Calculated properties

[r2SCAN] KSbP2S6 in P2_1: r2SCAN electronic dielectric constant = 5.79